One impact of a neutral 50 eV Ar atom on fluorinated monoclinic HfO2(-111), with 18.3 F per nm², after adding 6.1 HF per nm² (vertical incidence, aimed 0.1 Å from the highest Hf, line passing 1.11 Å from an F at z = +1.6 Å and 1.72 Å from an F at z = +1.2 Å (z up from the top), slab 0 K) was studied in RPBE on r2SCAN geometries (remark: not checked against measurements; a longer run might end differently; one trajectory, not a mean), where its lasting energy change (of the relaxed slab and whatever left it, at rest, over the untouched slab and the free projectile) equals 1.83 eV.
One impact of a neutral 25 eV Ar atom on SiO2(101) (α-cristobalite) with a surface F density of 4.9 nm⁻² (θ = 0°, impact point 0.1 Å from the uppermost Si atom, impact parameter 0.72 Å to an F at +1.3 Å and 0.10 Å to an Si at −0.1 Å relative to the top, Ts = 0 K) was studied in RPBE on r2SCAN geometries (remark: not checked against measurements; one trajectory, not a mean), where its lasting energy change (of the relaxed slab and whatever left it, at rest, over the untouched slab and the free projectile) equals 4.24 eV.